Computed values

Within transition-state theory on r2SCAN+rVV10, the reaction O-[C5H13O2Si]* + MoO2Cl2 → O-MoO2Cl* + [C5H13O2Si]Cl at a full inhibitor layer of trimethoxy(propyl)silane (bound by Si(nPr)(OMe)3 + H* → SiC5H13O2* + CH4O; 1.6 per nm²), less one molecule per cell, on a-Ta<sub>2</sub>O<sub>5</sub> slab with 4.7 surface OH per nm² (supercell area 1.27 nm², p<sub>gas</sub> = 10 Pa) (remark: not checked against measurements; an unconfirmed saddle; one patch of a glass that a learned potential made; the slab has a lower form; with estimated vibrations) is found to have a log₁₀ of the Arrhenius prefactor for the surface reaction starting from the adsorbed state, in s⁻¹, at 400 °C of 13.2 and a log10 of the forward rate constant from the adsorbed state (s⁻¹) at 400 °C of -1.6.
Within transition-state theory on r2SCAN+rVV10, the reaction [CH3S]* + HfCp(NMe2)3 → NMe2* + [CH3S]Hf(C5H5)(NMe2)2 (HfCp(NMe2)3 = (cyclopentadienyl)tris(dimethylamido)hafnium) at a full inhibitor layer of methanethiol (bound by MeSH → CH3S* + ½ H2; 6.3 per nm²), less one molecule per cell, on clean Ru(0001) surface (supercell area 1.57 nm², p<sub>gas</sub> = 10 Pa) (remark: not checked against measurements; an unconfirmed saddle; with estimated vibrations) is found to have a log₁₀ of the Arrhenius prefactor for the surface reaction starting from the adsorbed state, in s⁻¹, at 250 °C of 8.4 and a log10 of the forward rate constant from the adsorbed state (s⁻¹) at 250 °C of -10.9.
The reaction O-[C6H11]* + HfCl4 → O-HfCl3* + [C6H11]Cl at a full inhibitor layer of 3-hexyne (bound by hexyne + H* → C6H11*; 2.7 per nm²), less one molecule per cell, on amorphous MoO3 with 4.1 OH per nm² (a model of molybdenum's native oxide) (1.46 nm² cell, gas at 10 Pa) was studied in transition-state theory on r2SCAN+rVV10 (remark: not checked against measurements; a structure isn't fully relaxed; from a constrained structure, not a true saddle; one patch of a glass that a learned potential made; with estimated vibrations), where its log₁₀ of the Arrhenius prefactor for the surface reaction starting from the adsorbed state, in s⁻¹, at 250 °C equals 13.1 and its log10 of the forward rate constant from the adsorbed state (s⁻¹) at 250 °C equals -6.3.
The reaction HfCl4 → HfCl3* + Cl* at a full inhibitor layer of (dimethylamino)trimethylsilane (bound by SiMe3(NMe2) → SiC3H9* + C2H6N*; 0.8 per nm²) on bare amorphous HfO2 (1.19 nm² cell, gas at 10 Pa) was studied in transition-state theory on r2SCAN+rVV10 (remark: not checked against measurements; from a constrained structure, not a true saddle; one patch of a glass that a learned potential made; with estimated vibrations), where its log₁₀ of the Arrhenius prefactor for the surface reaction starting from the adsorbed state, in s⁻¹, at 250 °C equals 12.9 and its log10 of the forward rate constant from the adsorbed state (s⁻¹) at 250 °C equals 12.1.
Within transition-state theory on r2SCAN+rVV10, the reaction Hf(NEtMe)4 → C12H31HfN4* + H* (by C-H scission; Hf(NEtMe)4 = tetrakis(ethylmethylamido)hafnium) at a full inhibitor layer of acetylacetone (enol) (bound by Hacac → C5H7O2* + ½ H2; 2.7 per nm²), less one molecule per cell, on clean Cu(111) surface (supercell area 1.48 nm², p<sub>gas</sub> = 10 Pa) (remark: not checked against measurements; from a constrained structure, not a true saddle; the inhibitors move aside, over an unknown barrier; with estimated vibrations) is found to have a log₁₀ of the Arrhenius prefactor for the surface reaction starting from the adsorbed state, in s⁻¹, at 250 °C of 12.4 and a log10 of the forward rate constant from the adsorbed state (s⁻¹) at 250 °C of 3.3.
The reaction AlMe3 → AlMe2* + Me* (AlMe3 = trimethylaluminium) at a full inhibitor layer of bis(dimethylamino)dimethylsilane (bound by SiMe2(NMe2)2 + H* → SiC4H12N* + C2H7N; 1.8 per nm²) on a-Al<sub>2</sub>O<sub>3</sub> slab with 7.2 surface OH per nm² (supercell area 1.11 nm², p<sub>gas</sub> = 10 Pa) was studied in transition-state theory on r2SCAN+rVV10 (remark: not checked against measurements; from a constrained structure, not a true saddle; one patch of a glass that a learned potential made; the slab has a lower form; the true top may be higher; with estimated vibrations), where its log₁₀ of the Arrhenius prefactor for the surface reaction starting from the adsorbed state, in s⁻¹, at 250 °C equals 13.1 and its log10 of the forward rate constant from the adsorbed state (s⁻¹) at 250 °C equals -1.9.
The reaction O-H* + Ru(tmm)(CO)3 → O-Ru(CO)3(tmm·H)* (Ru(tmm)(CO)3 = tricarbonyl(trimethylenemethane)ruthenium) at a full inhibitor layer of butanethiol (bound by BuSH + OH* → C4H9S* + H2O; 3.0 per nm²), less one molecule per cell, on hydroxylated m-ZrO<sub>2</sub>(-111) slab carrying 4.5 bridging OH per nm² (supercell area 1.33 nm², p<sub>gas</sub> = 10 Pa) was studied in transition-state theory on r2SCAN+rVV10 (remark: not checked against measurements; an unconfirmed saddle; with estimated vibrations), where its log₁₀ of the Arrhenius prefactor for the surface reaction starting from the adsorbed state, in s⁻¹, at 250 °C equals 13.7 and its log10 of the forward rate constant from the adsorbed state (s⁻¹) at 250 °C equals -2.0.
Within transition-state theory on r2SCAN+rVV10, the reaction N-[C3H7Cl2Si]* + MoO2Cl2 → N-MoOCl2(O[C3H7Cl2Si])* at a full inhibitor layer of trichloro(propyl)silane (bound by Si(nPr)Cl3 + H* → SiC3H7Cl2* + HCl; 2.6 per nm²) on a-Si<sub>3</sub>N<sub>4</sub> with 4.3 NH<sub>2</sub>/nm² and 4.3 NH/nm² (supercell area 1.16 nm², p<sub>gas</sub> = 10 Pa) (remark: not checked against measurements; its edge-sharing tetrahedra may be unusually reactive; one patch of a glass that a learned potential made; the slab has a lower form; the top may be a constrained point on the way into the layer; with estimated vibrations) is found to have a log₁₀ of the Arrhenius prefactor for the surface reaction starting from the adsorbed state, in s⁻¹, at 400 °C of 12.4 and a log10 of the forward rate constant from the adsorbed state (s⁻¹) at 400 °C of -4.8.